Simulation summary

With DFT (PBEsol), we obtain for Dy5ZrS8 (space group Immm, orthorhombic) (remark: 4f moments left out) a net magnetization of 0.00 μB/atom. With r2SCAN+rVV10, we obtain for ZrCl2 (space group C2/m, monoclinic) a net magnetization of 0.00 μB/atom. Calculations on Na23Ba6B30 (space group P4/mmm) with r2SCAN meta-GGA yield a net magnetization of 0.00 μB/atom. Calculations on AuScSe2 (space group R-3m, rhombohedral) with r2SCAN meta-GGA yield a net magnetization of 0.00 μB/atom. With HSE06 hybrid DFT, we obtain for TlAlTeO6 (space group P312, trigonal) a net magnetization of 0.00 μB/atom. With r2SCAN meta-GGA, we obtain for LiAuF4 (space group C2/c, monoclinic) a net magnetization of 0.00 μB/atom. With r2SCAN+rVV10, we obtain for BaZnO2 (space group P3221) a net magnetization of 0.00 μB/atom. Calculations on Mo3Se2Br (space group P21/m) with rev-vdW-DF2 yield a net magnetization of 0.00 μB/atom. With r2SCAN meta-GGA, we obtain for gamma-Li3PS4 a net magnetization of 0.00 μB/atom. With r2SCAN+rVV10, we obtain for LiC2H (space group P21/m) a net magnetization of 0.00 μB/atom. With DFT (PBE), we obtain for LiMoN2 (space group R3m, rhombohedral) a net magnetization of 0.00 μB/atom. Calculations on In3Te4 (space group R-3m) with r2SCAN+rVV10 yield a net magnetization of 0.00 μB/atom. With r2SCAN meta-GGA, we obtain for thoreaulite (SnTa2O6) a net magnetization of 0.00 μB/atom. Calculations on Sr2BeTiO5 (space group Imma, orthorhombic) with r2SCAN meta-GGA yield a net magnetization of 0.00 μB/atom. With r2SCAN+D4, we obtain for BIO2F2 (space group Cc, monoclinic) a net magnetization of 0.00 μB/atom. Calculations on BaCd2P2 (space group P-3m1, trigonal) with HSE06 hybrid DFT yield a net magnetization of 0.00 μB/atom. Calculations on Rb2Li2ZrTe4 (space group C2/m, monoclinic) with r2SCAN meta-GGA yield a net magnetization of 0.00 μB/atom. With r2SCAN meta-GGA, we obtain for Pd5Hg2Pb (space group P4/mmm, tetragonal) a net magnetization of 0.00 μB/atom. With r2SCAN+rVV10, we obtain for K2OsO2(OH)4 (space group I4/mmm) a net magnetization of 0.00 μB/atom. Calculations on ScSiB3O8 (space group P21/c, monoclinic) with r2SCAN meta-GGA yield a net magnetization of 0.00 μB/atom. Calculations on NaNiAs (space group P4/nmm) with DFT (PBEsol) yield a net magnetization of 0.00 μB/atom. Calculations on BeGe2F6 (space group C2) with r2SCAN+rVV10 yield a net magnetization of 0.00 μB/atom. With r2SCAN meta-GGA, we obtain for R-Nb2O5 a net magnetization of 0.00 μB/atom. With r2SCAN meta-GGA, we obtain for CaPbS2 (space group R-3m, rhombohedral) a net magnetization of 0.00 μB/atom.